Simulation summary

- triclinic VSrSbO6 (#2), ordering with P-1 symmetry, 33% of pairs unlike: PET-OMat-S (machine-learned potential) V/N 15 A^3/atom
- Au3Cd4 (I4/mmm): PBEsol bulk modulus B 97 GPa
- Cu6GaSb (Pmm2), at 5 GPa: r2SCAN V/N 13 A^3/atom
- monoclinic Nb3WS7Te (#6), (001)-plane biaxial strain: +2.4%, cell clamped out of plane: r2SCAN+rVV10 mean NN distance 2.486 Å, d_min(W–first shell) 2.407 Å, maximum first-shell bond length around tungsten 2.446 Å